With DFT (r2SCAN), we obtain for tetragonal Ca₂BeN₂ (#139) a crystal density of 2.69 g/cc, a formation energy ΔEcp relative to the most competing phases of -31 meV atom⁻¹ and an atomisation energy per atom of 4.65 eV/atom. Calculations on cubic Ru₂MnAl (#225) with DFT (r2SCAN) yield a crystal density of 8.97 g/cc, a formation energy ΔEcp relative to the most competing phases of -40 meV atom⁻¹, an atomisation energy per atom of 5.34 eV/atom and a DOS at EF of 0.41 per eV per atom. With DFT (r2SCAN), we obtain for Al2Te4O11 (P21/c) a crystal density of 5.03 g/cc, a formation energy ΔEcp relative to the most competing phases of -2 meV atom⁻¹ and an atomisation energy per atom of 4.52 eV/atom. With DFT (r2SCAN), we obtain for rhombohedral NaFe₄As₂ (#166) a crystal density of 5.75 g/cc, a formation energy ΔEcp relative to the most competing phases of 5 meV atom⁻¹, an atomisation energy per atom of 3.86 eV/atom and a DOS at EF of 0.31 per eV per atom. Calculations on orthorhombic RbAuO₂ (#63) with DFT (r2SCAN) yield a crystal density of 6.02 g/cc, a formation energy ΔEcp relative to the most competing phases of -114 meV atom⁻¹ and an atomisation energy per atom of 3.32 eV/atom. Measurements on RbAuO2 (Cmcm) find a density of 6.2 g/cm³ (KCuO2 type, X-ray diffraction). Calculations on monoclinic Na₅SbO₅ (#5) with DFT (r2SCAN) yield a crystal density of 3.64 g/cc and an atomisation energy per atom of 3.71 eV/atom. Calculations on orthorhombic ZrGeTe₃ (#62) with DFT (r2SCAN) yield a crystal density of 5.40 g/cc, a formation energy ΔEcp relative to the most competing phases of 43 meV atom⁻¹ and an atomisation energy per atom of 3.91 eV/atom. With r2SCAN+rVV10, we obtain for tetragonal Cs₃PdF₅ (#127) a crystal density of 5.01 g/cc, a formation energy ΔEcp relative to the most competing phases of -13 meV atom⁻¹ and an atomisation energy per atom of 3.78 eV/atom. With DFT (r2SCAN), we obtain for orthorhombic MoGe₂ a crystal density of 8.49 g/cc, a formation energy ΔEcp relative to the most competing phases of -78 meV atom⁻¹, an atomisation energy per atom of 4.60 eV/atom and a DOS at EF of 0.10 per eV per atom. Measurements on MoGe2 (β, MoSi2 type, I4/mmm) find a density of 8.91 g/cm³ (calculated from X-ray cell). With DFT (r2SCAN), we obtain for tetragonal MgCoZn (#115) a crystal density of 5.65 g/cc, a formation energy ΔEcp relative to the most competing phases of 15 meV atom⁻¹, an atomisation energy per atom of 2.70 eV/atom and a DOS at EF of 0.51 per eV per atom. With DFT (r2SCAN), we obtain for rhombohedral MgMnSe₂ (#166) a crystal density of 4.83 g/cc, a formation energy ΔEcp relative to the most competing phases of 37 meV atom⁻¹ and an atomisation energy per atom of 3.67 eV/atom. With DFT (r2SCAN), we obtain for Fe7Pt (Im-3m) a crystal density of 9.84 g/cc, a formation energy ΔEcp relative to the most competing phases of 9 meV atom⁻¹, an atomisation energy per atom of 4.91 eV/atom and a DOS at EF of 0.33 per eV per atom. Calculations on rhombohedral Ga₂S₃ (#167) with DFT (r2SCAN) yield a crystal density of 4.30 g/cc, a formation energy ΔEcp relative to the most competing phases of 181 meV atom⁻¹ and an atomisation energy per atom of 3.54 eV/atom. In the lab, Ga2S3 (Cc) shows a density of 3.75 g/cm³ and a cohesive energy of 3.92 eV per atom (heats of formation). Calculations on hexagonal V₂CuC (#194) with DFT (r2SCAN) yield a crystal density of 6.50 g/cc, a formation energy ΔEcp relative to the most competing phases of 166 meV atom⁻¹, an atomisation energy per atom of 5.48 eV/atom and a DOS at EF of 0.81 per eV per atom. Calculations on ilmenite-type MgGeO₃ (#148) with r2SCAN+U yield a crystal density of 4.96 g/cc and a formation energy ΔEcp relative to the most competing phases of 9 meV atom⁻¹. As measured, MgGeO3 (R-3) has a density of 4.97 g/cm³ (ilmenite). Calculations on orthorhombic La₃Mg₇In₄ (#71) with r2SCAN+rVV10 yield a crystal density of 4.73 g/cc, a formation energy ΔEcp relative to the most competing phases of 36 meV atom⁻¹, an atomisation energy per atom of 2.94 eV/atom and a DOS at EF of 0.40 per eV per atom. Calculations on cubic ordered ZnSe₀.₇₅S₀.₂₅ (#215) with r2SCAN+rVV10 yield a crystal density of 5.09 g/cc, a formation energy ΔEcp relative to the most competing phases of 7 meV atom⁻¹ and an atomisation energy per atom of 3.10 eV/atom. With DFT (r2SCAN), we obtain for Ca2Pt8Si (Amm2) a crystal density of 13.88 g/cc, a formation energy ΔEcp relative to the most competing phases of 32 meV atom⁻¹, an atomisation energy per atom of 5.71 eV/atom and a DOS at EF of 0.43 per eV per atom. Calculations on orthorhombic Ba₂CuGeSi₂ (#44) with r2SCAN+rVV10 yield a crystal density of 5.10 g/cc, a formation energy ΔEcp relative to the most competing phases of 48 meV atom⁻¹, an atomisation energy per atom of 4.21 eV/atom and a DOS at EF of 0.51 per eV per atom. With r2SCAN+rVV10, we obtain for Rb2LiNbS4 (Fddd) a crystal density of 2.88 g/cc, a formation energy ΔEcp relative to the most competing phases of 9 meV atom⁻¹ and an atomisation energy per atom of 4.23 eV/atom. Calculations on Nb2SnC MAX phase (P63/mmc) with DFT (r2SCAN) yield a crystal density of 8.26 g/cc, a formation energy ΔEcp relative to the most competing phases of -34 meV atom⁻¹, an atomisation energy per atom of 6.42 eV/atom and a DOS at EF of 0.41 per eV per atom. Experiment gives it a density of 8.4 g/cm³. Calculations on tetragonal NaIrP (#129) with DFT (r2SCAN) yield a crystal density of 7.69 g/cc, a formation energy ΔEcp relative to the most competing phases of 16 meV atom⁻¹ and a DOS at EF of 0.55 per eV per atom. Calculations on Th2Zn2Te (R-3m) with r2SCAN+rVV10 yield a crystal density of 9.34 g/cc, a formation energy ΔEcp relative to the most competing phases of -47 meV atom⁻¹, an atomisation energy per atom of 4.46 eV/atom and a DOS at EF of 0.45 per eV per atom. Calculations on triclinic CaMg₄O₂(AsO₄)₂ (#2) (no spin) with r2SCAN+U yield a crystal density of 3.38 g/cc.